Calculated properties

bare monoclinic HfO2(-111), Cl atom (in CH3Cl2Si; bonded to Si, and to Hf of the surface; one of 2 alike) of reacted SiMeCl3 (split into CH3Cl2Si (on Hf and O) and Cl (on Hf)), coverage 0.76 per nm² / HSE06 ΔSCF on r²SCAN+rVV10 geometries (remark: its lab check passed, but had no case like this; other products may be lower) / binding energy E_b of the chlorine 2p3/2 level with respect to the vacuum level of the surface without adsorbates (calibrated to one measured line): 205.59 eV
α-quartz silica [P3_221], gold substitutional on silicon (AuSi), ground-state configuration in each charge state / DFT-HSE06 (remark: the supercell may bias an open shell's anisotropy; not checked against measurements) / shift of the defect formation energy on -1.5% hydrostatic volume change, q = +1, Fermi level pinned at the valence band maximum: 56 meV / shift of the defect formation energy on +1.5% hydrostatic volume change, q = +1, Fermi level pinned at the valence band maximum: -42 meV / E_form(ε_biax = -2%) − E_form(ε_biax = 0), (001) plane, q = +1, E_F = E_V: 55 meV / E_form(ε_biax = +2%) − E_form(ε_biax = 0), (001) plane, q = +1, E_F = E_V: 1 meV / formation energy at -1% strain under [100] uniaxial stress relative to the unstrained crystal, charge state +1, energetically most favourable orientation, Fermi level at the valence band maximum: -28 meV / formation energy at +1% strain under [100] uniaxial stress relative to the unstrained crystal, charge state +1, energetically most favourable orientation, Fermi level at the valence band maximum: -23 meV